Computed values

MoSSe, two-dimensional crystal by PBEsol (remark: doubtful) → electron affinity 3.63 eV
alpha-gallium sesquioxide, (0001) surface, film thickness 9.0 Å by PBEsol → electron affinity 4.01 eV; vs measured: Ga2O3 (C2/m): electron affinity = 4 eV
dibarium stannate (space group I4/mmm), (001) surface, film thickness 20.2 Å by HSE06@PBE → electron affinity 1.18 eV
InScN2 (space group Cm), (010) surface, film thickness 8.9 Å by PBEsol → electron affinity 3.28 eV
moganite (silicon(IV) oxide) (space group C2/c), (001) surface, film thickness 13.7 Å by WC → electron affinity 4.80 eV; vs measured: SiO2 (amorphous): electron affinity = 0.9 eV (300 K, approximate)
W2Mo2S5Se3, substitutional I on the Se site (site 2 of 3) in a sheet, I doping level: 16.7% by LDA (remark: doubtful) → electron affinity 4.02 eV
orthorhombic indium(II) sulfide, (001) surface, film thickness 5.9 Å by LDA → electron affinity 4.88 eV
cotunnite-type barium dibromide, (001) surface, film thickness 4.9 Å by PBEsol+D3(BJ) → electron affinity 1.94 eV
Ga2AlP2Sb (space group P3m1), (11-20) surface, film thickness 8.1 Å by PBE → electron affinity 4.04 eV
WSSe (space group R3m), two-dimensional crystal, 2L by LAK (remark: doubtful) → electron affinity 3.16 eV
Ga5AlP6 (space group Cm), (010) surface, film thickness 11.5 Å by PBE → electron affinity 4.32 eV
germanium carbide (space group P-6m2), two-dimensional crystal, 2L by HSE06@PBE (remark: doubtful) → electron affinity 2.58 eV